Simulation summary

An O atom (neighbours Ga at 1.86 Å (which has 3 O), In at 2.08 Å (4 O), In at 2.15 Å (5 O); 2.6 Å from the defect) at an O vacancy holding one H (charge 0; as H on metal; the missing O was bonded to 1 In and 2 Ga; nearest metals Ga at 1.7 Å, In at 2.2 Å, Ga at 2.8 Å, Ga at 2.8 Å and Ga at 3.3 Å) in amorphous phase of In-Ga-Zn-O with 1:3:2 cation stoichiometry was studied in LAK on r²SCAN geometries (remark: a learned potential made the glass; this form is never the stable one in HSE06), where its net s spin on the atom (in its PAW sphere) equals 0.006 electrons and its net p spin on the atom (in its PAW sphere) equals 0.069 electrons. Within r²SCAN+rVV10, the band of the bend of OH bonded to Ga and In (the higher in wavenumber of 2 such; one mode per cell) at the reacting site before the step O-H* + HfCl4 → O-HfCl3* + HCl on amorphous InGaZnO4 surface model (OH coverage = 6.9 nm⁻²) (supercell cross-section 1.2 nm²) (remark: not checked against measurements; one small patch, and a learned potential made the glass) is found to have an infrared intensity (per cell, field normal to the surface) of 8.0 km/mol. An In atom (bonded to 5 O; to 6 O without the defect; 2.39 Å from the defect) at an O vacancy (charge 0; the missing O was bonded to 2 In and 1 Ga; nearest metals Ga at 1.5 Å, In at 1.9 Å, In at 2.4 Å, In at 3.2 Å and Ga at 3.3 Å) in non-crystalline In-Ga oxide of metal composition In:Ga = 2:1 was studied in HSE06 on r²SCAN geometries (remark: such values missed their lab check, which had only other elements; a learned potential made the glass), where its quadrupole coupling C_Q of ¹¹⁵In equals 167 MHz. Ag on Si's site in zinc-blende SiGe [F-43m] (an ordered alloy, net spin 2 μB at charge +1 and 1 μB at charge 0) was studied in hybrid DFT (HSE06) (remark: the spin is unsure), where its mass-weighted displacement ΔQ between the charge states (+1/0) equals 1.55 amu^½ Å and its largest displacement of an atom between the charge states (+1/0) equals 0.07 Å. Within LAK on r²SCAN geometries, a Zn atom (neighbours O at 1.86 and 1.94 Å; H at 1.65 Å; nearest metal Ga at 2.68 Å; 1.58 Å from the defect) at an O vacancy holding one H (charge 0; as H on metal; the missing O was bonded to 1 Ga and 3 Zn; nearest metals Zn at 1.6 Å, Ga at 1.9 Å, Zn at 2.3 Å, Zn at 2.3 Å and Ga at 3.2 Å) in amorphous Ga-Zn oxide (Ga:Zn = 1:5) (remark: a learned potential made the glass; it may ionize in a larger cell; this form is never the stable one in HSE06) is found to have a net s spin on the atom (in its PAW sphere) of -0.011 electrons, a net p spin on the atom (in its PAW sphere) of 0.005 electrons and a net d spin on the atom (in its PAW sphere) of 0.037 electrons. monoclinic (P21/c) Hf0.75Zr0.25O2 with Mg on 6.25% of the cation sites and compensating vacancies on 3.12% of the O sites (stress-free, one quasi-random Hf23Zr7Mg2O62 cell) was studied in r²SCAN+rVV10, where its effective coordination number of Mg equals 5.7, its mean bond length of Mg equals 2.105 Å, its effective coordination number of Hf equals 6.6, its mean bond length of Hf equals 2.120 Å, its effective coordination number of Zr equals 6.5 and its mean bond length of Zr equals 2.131 Å. Substitutional Ga on the Pt site in cubic PtAl2 [Fm-3m] was studied in DFT (r2SCAN), where its Bader charge of Ga equals -2.69 e, its magnetic moment of Ga equals 0 μB, its relaxation volume equals 2.1 Å³ and its shortest Ga-Al distance equals 2.61 Å. The reaction Mg* + Zn(CH3)2(g) → [1 Zn in Mg's place]* + Mg(CH3)2(g) at a top Mg atom (originally bonded to 5 O) on clean MgO(100) surface (1.41 nm^2 surface supercell) was studied in rev-vdW-DF2//r²SCAN+rVV10 (remark: not checked against measurements), where its reaction energy of the conversion equals 2.98 eV. An O atom (bonded to 4 In at 2.08 to 2.24 Å) in non-crystalline In-Zn oxide of metal composition In:Zn = 5:1 (non-defective cell, melt-quench realization 3) was studied in LAK on r²SCAN geometries (remark: such values missed their lab check; a learned potential made the glass), where its quadrupole coupling C_Q of ¹⁷O equals 1.00 MHz. Within LAK on r²SCAN geometries, an O atom (bonded to 4 Zn; 3.11 Å from the defect) at an O vacancy holding one H (charge +1; as H on metal; the missing O was bonded to 4 Zn; nearest metals Zn at 1.9 Å, Zn at 2.0 Å, Zn at 2.1 Å, Zn at 3.1 Å and Zn at 3.1 Å) in non-crystalline In-Zn oxide of metal composition In:Zn = 1:5 (remark: such values missed their lab check; a learned potential made the glass) is found to have a quadrupole coupling C_Q of ¹⁷O of 3.16 MHz. Within transition-state theory on RPBE//r²SCAN+rVV10, the etch step (*O)2SiF2 + HF(g) + H2O(g) → (*O)SiF3 + *OH + H2O(g) (HF breaking the Si-O back bond, with H2O as the proton's relay; once the site has reacted with 1 HF) on α-quartz SiO2(10-10) with 7.6 vicinal silanols per nm² (1.31 nm² cell) (remark: r2SCAN+rVV10 missed its lab check on barriers; a lower path may exist) is found to have a log10 of the rate constant of crossing the barrier in s⁻¹ (from the adsorbed state, 25 °C) of -20.3, a log10 of the rate constant of crossing the barrier in s⁻¹ (from the adsorbed state, 250 °C) of -7.0 and a log10 of the rate constant of crossing the barrier in s⁻¹ (from the adsorbed state, 600 °C) of 0.0. the Mo(110)/wz-Al0.67Sc0.33N(0001)/Mo(110) heterostructure under short-circuit conditions (8 cation planes thick, ordered alloy with zigzag chains of the rarer cation, bcc Mo strained to fit the film, abrupt single-domain model, with 1/3 N added for each outermost cation at its top interface) was studied in LDA on r²SCAN+rVV10 geometries (remark: not checked against measurements; an electrode reconstructed; such voltages were far off in lab checks, mostly with the wrong sign), where its built-in voltage (top electron barrier minus bottom, at zero displacement field) equals 0.13 V. inward diffusion of N at the ferromagnetic Ni(111) surface (2.1 N atoms/nm², from its most stable site on the surface to that up to 2.15 Å deep) was studied in RPBE on rescaled rev-vdW-DF2 geometries (remark: the same calculation in rev-vdW-DF2 missed its lab check), where its overall barrier (without zero-point energy) equals 1.23 eV. Within HSE06+D3(BJ), interstitial H near the interface of amorphous Al2O3 on monolayer MoS2 (2.4 Å into the amorphous Al2O3 from interface 1, bonded to 1 O at charge +1, bonded to 1 H at charge -1) (remark: one site in one model; one charge is only metastable; the defect moves or rebonds away from this site; its depth differs with its charge; this method missed its lab check; includes rebonding) is found to have a mass-weighted displacement ΔQ between the charge states (+1/-1) of 6.3 amu^½ Å. Within optB88-vdW//rev-vdW-DF2, the reaction Ru(tmm)(CO)3* → Ru(tmm)(CO)2* + CO* on Al-terminated RuAl(100) precovered with 3.1 CH3CH(CH2)CH3 per nm² (1.61 nm² cell, tmm: trimethylenemethane) (remark: the same calculation in rev-vdW-DF2 missed its lab check on clean surfaces' barriers; any barrier to entering the layer is left out) is found to have an energy of the transition state relative to the gas-phase reactant of -0.77 eV. the gas-phase ion-pair formation e⁻ + NbF4(NEtMe) → NbF3(NEtMe)⁺ + F⁻ + e⁻ was studied in B2GP-PLYP-D3(BJ)//ωB97X-D3(BJ) (remark: not checked against measurements), where its thermochemical threshold energy at 0 K equals 8.67 eV. the reaction SiH3N(CH3)2* → N(CH3)2* + SiH3* on Si-terminated NbSi2(10-12) precovered with 9.1 Cl per nm² (1.53 nm² cell) was studied in r²SCAN+rVV10//rev-vdW-DF2 (remark: the same calculation in rev-vdW-DF2 missed its lab check on clean surfaces' barriers; the layer has a lower arrangement that the search missed; the surface itself rearranges; the layer rearranges into a higher form than its reference, and a lower one may exist; the search may have missed a lower arrangement of the layer; may include a further rebuilding of the surface; it binds differently on the clean surface), where its energy of the transition state less that on the clean surface, both relative to the gas equals 2.32 eV. Within PBEsol at r²SCAN's lattice, a H–Zr defect pair (H_i–Zr_Ga) in β-Ga2O3 (charge 0, at a 6-fold site of Ga, Cs symmetry, local vibrational mode: the 3rd highest of 3) is found to have a harmonic wavenumber (80-site cell, one k-point) of 1110 cm-1. one B atom on free-standing monolayer h-BN with a 21.8° tilt boundary of pentagons and heptagons, with B-B bonds (where it lands from above, the relaxed defect's two sides differing and one being called the upper) was studied in r²SCAN+rVV10 (remark: bonds of the sheet break open), where its height above the sheet's mid-plane equals 1.11 Å, its Bader charge of B equals 0.78 e, its magnetic moment in the PAW sphere of B equals 0.35 μB, its shortest distance from the guest B to the sheet's N equals 1.40 Å, its shortest distance from the guest B to the sheet's B equals 1.64 Å and its largest displacement of an atom of the sheet equals 1.09 Å. Interstitial B in GeAsSe [Pnna] was studied in DD-RSH-CAM (remark: a lower state may be missing; the guest may have taken a host atom's site; a charge may not be stable; this method missed its lab check on levels), where its zero phonon line (hole capture at charge 0) equals 1.38 eV and its relaxation energy (hole capture at charge 0) equals 0.89 eV. The band of the bend of GeH bonded to three Si (2 modes per cell) at the reacting site after the step H2O(g) → OH* + H* (at the two atoms of one dimer (bare Si and bare Ge)) on Si(001)-2×1 surface without adsorbates (supercell cross-section 2.4 nm²) was studied in rev-vdW-DF2 (remark: the product may have lower forms), where its harmonic wavenumber (intensity-weighted mean) equals 538 cm-1. H2PO4⁻ attack on an Al(OH)2(H2O)-NHAl(OH)2(H2O) cluster representing AlN with Al–N bond rupture in aqueous medium (3 additional explicit water molecules, 1 M etchant, pathway in which the metal first binds the incoming group) was studied in r²SCAN-D4/SMD//B3LYP-D4 (remark: this method missed its lab check; includes the metal's uptake of water; the metal may hold too few waters; forms with a further bridge, which can be much lower, were left out), where its Gibbs energy of the first transition state relative to the separated reactants (Al-O forms, 25 °C) equals -10.3 kJ/mol and its Gibbs energy of the product complex relative to the separated reactants (25 °C) equals -96.9 kJ/mol. Within optB88-vdW//rev-vdW-DF2, the reaction Hf(CH3)2Cp2(g) + 1/3 Si3H8(g) → HfSi(s) + 2 CpH(g) + 1/2 C2H4(g) + 1/3 H2(g) + CH4(g) (remark: this method missed its lab check, putting depositions too far uphill) is found to have an electronic reaction energy of 0.63 eV, a reaction free energy with each gas at 1 bar (200 °C) of -0.89 eV, a reaction free energy with each gas at 1 bar (300 °C) of -1.21 eV and a reaction free energy with each gas at 1 bar (400 °C) of -1.52 eV. Within PBE0-D3(BJ), the gas-phase reaction HfCl4 + NH3 → HfCl3(NH2) + HCl (remark: not checked against measurements) is found to have a reaction entropy at 298 K and 1 bar of 22 J/(mol K).